compound; system; functional; remark; interlayer separation Δz between cation planes 7 and 8 (plane 1 on the higher-vacuum-level side) [Å]
free-standing (011) slab of monoclinic (P21/c) Hf0.5Zr0.5O2 with 8 cation layers; 3 HF adsorbed on each side of the slab per 38 Å² cell, alternating Hf and Zr cation planes; r2SCAN+rVV10; "not checked against measurements; sensitive to the arrangement of H"; 1.602